Calculated properties

amorphous multicomponent oxide with In, Ga and Zn cations in a mole ratio of 4:2:3, 14 non-hydroxyl O atoms (those within 4 Å of the defect) at interstitial H (charge -1; as a hydroxyl; nearest metals Ga at 2.2 Å, Zn at 2.2 Å, Ga at 2.5 Å, Zn at 2.6 Å and In at 3.1 Å)
functional: r2SCAN meta-GGA
remark: not checked against measurements; a learned potential made the glass; metals trap two of the electrons, and in HSE06 such forms are almost never as stable as charge +1; includes a lasting rearrangement of the glass; without the cell's charged background, about 0.2 eV higher per unit of positive charge
mean initial-state ΔE_B(O 1s) relative to the same atoms with no defect: -0.21 eV

low-density a-InGaZnO₄ (ρ = 5.53 g/cm³), 13 O atoms (those within 4 Å of the defect) at an O vacancy holding one H (charge -1; as H on metal; the missing O was bonded to 3 In and 1 Ga; nearest metals Ga at 2.0 Å, In at 2.2 Å, In at 2.3 Å, In at 2.7 Å and In at 3.0 Å)
functional: r2SCAN meta-GGA
remark: not checked against measurements; a learned potential made the glass; metals trap two of the electrons, and in HSE06 such forms are almost never as stable as charge +1; without the cell's charged background, about 0.2 eV higher per unit of positive charge
mean initial-state ΔE_B(O 1s) relative to the same atoms with no defect: 0.07 eV

amorphous In₂O₃ capped with amorphous HfO₂, model's 13 O atoms bonded to two Hf and one In in the amorphous HfO2 in a stack
functional: PBEsol on HSE06 geometries
remark: atoms' shifts narrowly missed their lab check; one small model of the interface; includes this model's interface dipole
average initial-state O 1s core-level shift relative to the mean binding energy inside the amorphous In₂O₃: -0.41 eV
lower end of the range of initial-state O 1s binding energy shifts from the average line inside the amorphous In₂O₃: -0.87 eV
maximum initial-state O 1s binding energy minus the corresponding average inside the amorphous In₂O₃: -0.03 eV

amorphous In-Ga-Zn oxide (In:Ga:Zn = 3:1:1), 12 O atoms (those within 4 Å of the defect) at interstitial H (charge -1; as H on metal; nearest metals Ga at 1.6 Å, Ga at 2.1 Å, Ga at 3.1 Å, In at 3.2 Å and In at 3.2 Å)
functional: r2SCAN meta-GGA
remark: not checked against measurements; a learned potential made the glass; usually not the lowest form at this charge; without the cell's charged background, about 0.2 eV higher per unit of positive charge
mean initial-state ΔE_B(O 1s) relative to the same atoms with no defect: -0.21 eV

amorphous multicomponent oxide with In, Ga and Zn cations in a mole ratio of 1:2:1, 13 non-hydroxyl O atoms (those within 4 Å of the defect) at interstitial H (charge -1; as a hydroxyl; nearest metals Ga at 2.4 Å, In at 2.5 Å, Ga at 2.8 Å, Ga at 2.9 Å and In at 3.0 Å)
functional: r2SCAN meta-GGA
remark: not checked against measurements; a learned potential made the glass; it may ionize in a larger cell; metals trap two of the electrons, and in HSE06 such forms are almost never as stable as charge +1; includes a lasting rearrangement of the glass; without the cell's charged background, about 0.2 eV higher per unit of positive charge
mean initial-state ΔE_B(O 1s) relative to the same atoms with no defect: -0.01 eV

amorphous In-Zn oxide (In:Zn = 1:1), 13 O atoms (those within 4 Å of the defect) at an O vacancy (charge 0; the missing O was bonded to 3 In; nearest metals In at 1.8 Å, In at 1.9 Å, In at 2.7 Å, Zn at 3.0 Å and Zn at 3.3 Å)
functional: r2SCAN meta-GGA
remark: not checked against measurements; a learned potential made the glass
mean initial-state ΔE_B(O 1s) relative to the same atoms with no defect: 0.01 eV

TiN(001)/a-SiO₂/TiN(001) stack with 1.7 extra O atoms per nm², model's 74 O atoms bonded to two Si in the amorphous SiO2 in a stack
functional: PBEsol on r²SCAN geometries
remark: atoms' shifts narrowly missed their lab check; one small model of the interface; the shift's zero is unsure by a few tenths of an eV
O 1s ΔBE (initial state, mean) vs. the a-SiO₂ average at 3–5.5 Å from the metal: 0.01 eV
lowest O 1s binding energy shift in the initial-state approximation, relative to the average binding energy in amorphous SiO₂ at 3–5.5 Å from the metal: -0.50 eV
maximum O 1s initial-state CLS with respect to the average line position 3–5.5 Å from the metal in a-SiO₂: 0.38 eV

amorphous multicomponent oxide with In, Ga and Zn cations in a mole ratio of 2:1:1, 12 non-hydroxyl O atoms (those within 4 Å of the defect) at interstitial H (charge +1; as a hydroxyl; nearest metals Ga at 2.4 Å, In at 2.5 Å, Zn at 2.6 Å, In at 2.6 Å and Zn at 3.0 Å)
functional: r2SCAN meta-GGA
remark: not checked against measurements; a learned potential made the glass; without the cell's charged background, about 0.2 eV higher per unit of positive charge
mean initial-state ΔE_B(O 1s) relative to the same atoms with no defect: -0.05 eV

amorphous In2O3, 11 non-hydroxyl O atoms (those within 4 Å of the defect) at interstitial H (charge -1; as a hydroxyl; nearest metals In at 2.6 Å, In at 2.7 Å, In at 2.7 Å, In at 2.8 Å and In at 2.9 Å)
functional: r2SCAN meta-GGA
remark: not checked against measurements; a learned potential made the glass; it may ionize in a larger cell; metals trap two of the electrons, and in HSE06 such forms are almost never as stable as charge +1; without the cell's charged background, about 0.2 eV higher per unit of positive charge
mean initial-state ΔE_B(O 1s) relative to the same atoms with no defect: -0.01 eV

amorphous In-Ga-Zn oxide (In:Ga:Zn = 2:2:1), 12 non-hydroxyl O atoms (those within 4 Å of the defect) at interstitial H (charge -1; as a hydroxyl; nearest metals Ga at 2.7 Å, Zn at 2.7 Å, In at 2.9 Å, In at 2.9 Å and In at 3.1 Å)
functional: r2SCAN meta-GGA
remark: not checked against measurements; a learned potential made the glass; metals trap two of the electrons, and in HSE06 such forms are almost never as stable as charge +1; without the cell's charged background, about 0.2 eV higher per unit of positive charge
mean initial-state ΔE_B(O 1s) relative to the same atoms with no defect: -0.01 eV

a-GaZnO (Ga:Zn = 1:5), 12 O atoms (those within 4 Å of the defect) at interstitial H (charge -1; as H on metal; nearest metals Zn at 1.6 Å, Zn at 2.7 Å, Zn at 2.8 Å, Zn at 3.0 Å and Zn at 3.2 Å)
functional: r2SCAN meta-GGA
remark: not checked against measurements; a learned potential made the glass; usually not the lowest form at this charge; includes a lasting rearrangement of the glass; without the cell's charged background, about 0.2 eV higher per unit of positive charge
mean initial-state ΔE_B(O 1s) relative to the same atoms with no defect: -0.08 eV

Mo(110)/a-SiO₂/Mo(110) stack with 1.8 extra O atoms per nm², model's 4 O atoms bonded to two Si and one Mo in the amorphous SiO2 in a stack
functional: PBEsol on r²SCAN geometries
remark: atoms' shifts narrowly missed their lab check; one small model of the interface; the stack has a lower, rebuilt form; the shift's zero is unsure by a few tenths of an eV
O 1s ΔBE (initial state, mean) vs. the a-SiO₂ average at 3–5.5 Å from the metal: 0.63 eV
lowest O 1s binding energy shift in the initial-state approximation, relative to the average binding energy in amorphous SiO₂ at 3–5.5 Å from the metal: 0.28 eV
maximum O 1s initial-state CLS with respect to the average line position 3–5.5 Å from the metal in a-SiO₂: 0.96 eV

amorphous multicomponent oxide with In, Ga and Zn cations in a mole ratio of 2:3:1, 12 O atoms (those within 4 Å of the defect) at an O vacancy holding one H (charge -1; as H on metal; the missing O was bonded to 1 In and 2 Ga; nearest metals Ga at 1.8 Å, Ga at 1.8 Å, In at 2.1 Å, Ga at 3.6 Å and Ga at 3.6 Å)
functional: r2SCAN meta-GGA
remark: not checked against measurements; a learned potential made the glass; it may ionize in a larger cell; metals trap two of the electrons, and in HSE06 such forms are almost never as stable as charge +1; without the cell's charged background, about 0.2 eV higher per unit of positive charge
mean initial-state ΔE_B(O 1s) relative to the same atoms with no defect: -0.12 eV

a-InGaO (In:Ga = 3:1), 11 O atoms (those within 4 Å of the defect) at an O vacancy (charge +2; the missing O was bonded to 2 In and 1 Ga; nearest metals In at 2.5 Å, In at 2.6 Å, Ga at 2.9 Å, Ga at 3.1 Å and In at 3.5 Å)
functional: r2SCAN meta-GGA
remark: not checked against measurements; a learned potential made the glass; without the cell's charged background, about 0.2 eV higher per unit of positive charge
mean initial-state ΔE_B(O 1s) relative to the same atoms with no defect: 0.03 eV

W(110)/a-Al₂O₃/W(110) stack with 6.2 extra O atoms per nm², model's 79 O atoms bonded to three Al in the amorphous Al2O3 in a stack
functional: PBEsol on r²SCAN geometries
remark: atoms' shifts narrowly missed their lab check; one small model of the interface; the stack has a lower, rebuilt form; the shift's zero is unsure by a few tenths of an eV
O 1s ΔBE (initial state, mean) vs. the a-Al₂O₃ average at 3–5.5 Å from the metal: 0.03 eV
lowest O 1s binding energy shift in the initial-state approximation, relative to the average binding energy in amorphous Al₂O₃ at 3–5.5 Å from the metal: -0.90 eV
maximum O 1s initial-state CLS with respect to the average line position 3–5.5 Å from the metal in a-Al₂O₃: 0.78 eV

a-GaZnO (Ga:Zn = 2:1), 13 non-hydroxyl O atoms (those within 4 Å of the defect) at interstitial H (charge -1; as a hydroxyl; nearest metals Ga at 2.5 Å, Ga at 2.5 Å, Zn at 2.9 Å, Ga at 3.0 Å and Ga at 3.2 Å)
functional: r2SCAN meta-GGA
remark: not checked against measurements; a learned potential made the glass; metals trap two of the electrons, and in HSE06 such forms are almost never as stable as charge +1; includes a lasting rearrangement of the glass; without the cell's charged background, about 0.2 eV higher per unit of positive charge
mean initial-state ΔE_B(O 1s) relative to the same atoms with no defect: -0.13 eV

m-HfO₂(001) between two Ti₃AlC(001) contacts, model's 49 O atoms bonded to three Hf in the monoclinic HfO2(001) in a stack
functional: PBEsol on r²SCAN geometries
remark: atoms' shifts narrowly missed their lab check; one small model of the interface; the stack's own moments are left out; the shift's zero is unsure by a few tenths of an eV
mean initial-state O 1s chemical shift referenced to the average binding energy in monoclinic HfO₂(001) between 3 and 5.5 Å from the metal: -0.22 eV
O 1s ΔBE (initial state, minimum, ref. mean BE in m-HfO₂(001) at 3–5.5 Å from the metal): -0.39 eV
max ΔBE_initial(O 1s) vs. the m-HfO₂(001) average at 3–5.5 Å from the metal: 0.00 eV

amorphous multicomponent oxide with In, Ga and Zn cations in a mole ratio of 2:1:2, 91 O atoms, quenched structure 2, no defects
functional: r2SCAN meta-GGA
remark: not checked against measurements; a learned potential made the glass
initial-state contribution to the oxygen 1s binding-energy shift, averaged over the 4 sites bonded to 1 gallium and 2 zinc atoms and referenced to the average of all oxygen sites: -0.28 eV
initial-state contribution to the oxygen 1s binding-energy shift, averaged over the 5 sites bonded to 2 indium and 1 gallium atoms and referenced to the average of all oxygen sites: -0.19 eV
mean O 1s core-level binding-energy shift for the 13 sites with 2 In, 1 Ga and 1 Zn nearest neighbors (initial state, relative to the mean of all O sites): 0.11 eV
initial-state contribution to the oxygen 1s binding-energy shift, averaged over the 12 sites bonded to 2 indium and 2 zinc atoms and referenced to the average of all oxygen sites: 0.02 eV
mean initial-state O 1s BE shift of the 3 atoms with 3 In nearest neighbors (vs. the overall O mean): -0.47 eV
initial-state contribution to the oxygen 1s binding-energy shift, averaged over the 4 sites bonded to 3 indium and 1 gallium atoms and referenced to the average of all oxygen sites: 0.15 eV

interface model of orthorhombic Hf₀.₅Zr₀.₅O₂(100) on a-Al₂O₃, model's 57 O atoms bonded to three Al in the amorphous Al2O3 in a stack
functional: PBEsol on HSE06 geometries
remark: atoms' shifts narrowly missed their lab check; one small model of the interface; the alloy is an ordered stand-in; includes this model's interface dipole
mean initial-state O 1s binding-energy shift (relative to the mean line inside the orthorhombic Hf0.5Zr0.5O2): -0.25 eV
lowest initial-state O 1s binding-energy shift (relative to the mean line inside the orthorhombic Hf0.5Zr0.5O2): -1.08 eV
highest initial-state O 1s binding-energy shift (relative to the mean line inside the orthorhombic Hf0.5Zr0.5O2): 0.64 eV

amorphous In-Ga-Zn oxide (In:Ga:Zn = 3:1:2), 11 non-hydroxyl O atoms (those within 4 Å of the defect) at interstitial H (charge -1; as a hydroxyl; nearest metals Ga at 2.4 Å, In at 2.6 Å, In at 2.7 Å, Zn at 3.3 Å and In at 3.6 Å)
functional: r2SCAN meta-GGA
remark: not checked against measurements; a learned potential made the glass; it may ionize in a larger cell; metals trap two of the electrons, and in HSE06 such forms are almost never as stable as charge +1; without the cell's charged background, about 0.2 eV higher per unit of positive charge
mean initial-state ΔE_B(O 1s) relative to the same atoms with no defect: 0.00 eV

amorphous Al2O3 on monolayer MoS2, model's 15 O atoms bonded to four Al in the amorphous Al2O3 in a stack
functional: PBEsol on HSE06+D3(BJ) geometries
remark: atoms' shifts narrowly missed their lab check; one small model of the interface
average initial-state O 1s core-level shift relative to the mean binding energy inside the amorphous Al₂O₃: 0.36 eV
lower end of the range of initial-state O 1s binding energy shifts from the average line inside the amorphous Al₂O₃: -0.05 eV
maximum initial-state O 1s binding energy minus the corresponding average inside the amorphous Al₂O₃: 0.75 eV

SiO2 on the polar faces of 4H-SiC (model 2), model's 3 O atoms bonded to one C and one Si in the amorphous SiO2 in a stack
functional: PBEsol on HSE06 geometries
remark: atoms' shifts narrowly missed their lab check; one small model of the interface
average initial-state O 1s core-level shift relative to the mean binding energy inside the amorphous SiO₂: 0.60 eV
lower end of the range of initial-state O 1s binding energy shifts from the average line inside the amorphous SiO₂: 0.53 eV
maximum initial-state O 1s binding energy minus the corresponding average inside the amorphous SiO₂: 0.65 eV

amorphous multicomponent oxide with In, Ga and Zn cations in a mole ratio of 1:4:1, 13 O atoms (those within 4 Å of the defect) at an O vacancy holding one H (charge +1; as H on metal; the missing O was bonded to 3 Ga; nearest metals Ga at 1.8 Å, Ga at 2.0 Å, Ga at 2.2 Å, Ga at 3.1 Å and Zn at 3.1 Å)
functional: r2SCAN meta-GGA
remark: not checked against measurements; a learned potential made the glass; without the cell's charged background, about 0.2 eV higher per unit of positive charge
mean initial-state ΔE_B(O 1s) relative to the same atoms with no defect: 0.16 eV

amorphous multicomponent oxide with In, Ga and Zn cations in a mole ratio of 5:1:3, 13 non-hydroxyl O atoms (those within 4 Å of the defect) at interstitial H (charge +1; as a hydroxyl; nearest metals Zn at 2.4 Å, In at 2.7 Å, Ga at 2.8 Å, In at 2.8 Å and Zn at 3.0 Å)
functional: r2SCAN meta-GGA
remark: not checked against measurements; a learned potential made the glass; without the cell's charged background, about 0.2 eV higher per unit of positive charge
mean initial-state ΔE_B(O 1s) relative to the same atoms with no defect: 0.08 eV

HfO2 on In-terminated InP(001), model's 6 O atoms bonded to three Hf and one In in the amorphous HfO2 in a stack
functional: PBEsol on HSE06 geometries
remark: atoms' shifts narrowly missed their lab check; one small model of the interface
average initial-state O 1s core-level shift relative to the mean binding energy inside the amorphous HfO₂: 0.22 eV
lower end of the range of initial-state O 1s binding energy shifts from the average line inside the amorphous HfO₂: -0.18 eV
maximum initial-state O 1s binding energy minus the corresponding average inside the amorphous HfO₂: 0.44 eV

amorphous In-Ga-Zn oxide (In:Ga:Zn = 1:3:2), 13 non-hydroxyl O atoms (those within 4 Å of the defect) at interstitial H (charge +1; as a hydroxyl; nearest metals Ga at 2.4 Å, Ga at 2.5 Å, Ga at 2.5 Å, Ga at 2.7 Å and In at 3.2 Å)
functional: r2SCAN meta-GGA
remark: not checked against measurements; a learned potential made the glass; without the cell's charged background, about 0.2 eV higher per unit of positive charge
mean initial-state ΔE_B(O 1s) relative to the same atoms with no defect: 0.22 eV

amorphous multicomponent oxide with In, Ga and Zn cations in a mole ratio of 1:1:4, 13 non-hydroxyl O atoms (those within 4 Å of the defect) at interstitial H (charge +1; as a hydroxyl; nearest metals Ga at 2.5 Å, Zn at 2.5 Å, Zn at 2.5 Å, Zn at 2.6 Å and Zn at 2.9 Å)
functional: r2SCAN meta-GGA
remark: not checked against measurements; a learned potential made the glass; without the cell's charged background, about 0.2 eV higher per unit of positive charge
mean initial-state ΔE_B(O 1s) relative to the same atoms with no defect: 0.16 eV

non-crystalline Ga₂O₃, 13 non-hydroxyl O atoms (those within 4 Å of the defect) at interstitial H (charge -1; as a hydroxyl; nearest metals Ga at 2.4 Å, Ga at 2.4 Å, Ga at 2.8 Å, Ga at 3.2 Å and Ga at 3.4 Å)
functional: r2SCAN meta-GGA
remark: not checked against measurements; a learned potential made the glass; metals trap two of the electrons, and in HSE06 such forms are almost never as stable as charge +1; includes a lasting rearrangement of the glass; without the cell's charged background, about 0.2 eV higher per unit of positive charge
mean initial-state ΔE_B(O 1s) relative to the same atoms with no defect: -0.32 eV

a-GaZnO (Ga:Zn = 1:2), 10 non-hydroxyl O atoms (those within 4 Å of the defect) at interstitial H (charge +1; as a hydroxyl; nearest metals Ga at 2.4 Å, Zn at 2.4 Å, Zn at 2.4 Å, Zn at 2.7 Å and Zn at 2.9 Å)
functional: r2SCAN meta-GGA
remark: not checked against measurements; a learned potential made the glass; includes a lasting rearrangement of the glass; without the cell's charged background, about 0.2 eV higher per unit of positive charge
mean initial-state ΔE_B(O 1s) relative to the same atoms with no defect: 0.14 eV

amorphous SiO2 on rutile SnO2(101), model's 81 O atoms bonded to three Sn in the rutile SnO2 in a stack
functional: PBEsol on HSE06 geometries
remark: atoms' shifts narrowly missed their lab check; one small model of the interface
mean initial-state O 1s binding-energy shift (relative to the mean line inside the rutile SnO2): 0.03 eV
lowest initial-state O 1s binding-energy shift (relative to the mean line inside the rutile SnO2): -0.35 eV
highest initial-state O 1s binding-energy shift (relative to the mean line inside the rutile SnO2): 0.56 eV

amorphous SiO₂ on an amorphous InGaZnO₄ substrate (structural model 2), model's 3 O atoms bonded to three In and one Ga in the amorphous InGaZnO4 in a stack
functional: PBEsol on HSE06 geometries
remark: atoms' shifts narrowly missed their lab check; one small model of the interface
average initial-state O 1s core-level shift relative to the mean binding energy inside the amorphous InGaZnO₄: 0.35 eV
lower end of the range of initial-state O 1s binding energy shifts from the average line inside the amorphous InGaZnO₄: 0.15 eV
maximum initial-state O 1s binding energy minus the corresponding average inside the amorphous InGaZnO₄: 0.74 eV

amorphous In₃GaZn₂O₈ capped with amorphous HfO₂, model's 4 O atoms bonded to one Ga, one In and one Zn in the amorphous In3GaZn2O8 in a stack
functional: PBEsol on HSE06 geometries
remark: atoms' shifts narrowly missed their lab check; one small model of the interface
average initial-state O 1s core-level shift relative to the mean binding energy inside the amorphous In₃GaZn₂O₈: 0.05 eV
lower end of the range of initial-state O 1s binding energy shifts from the average line inside the amorphous In₃GaZn₂O₈: -0.17 eV
maximum initial-state O 1s binding energy minus the corresponding average inside the amorphous In₃GaZn₂O₈: 0.30 eV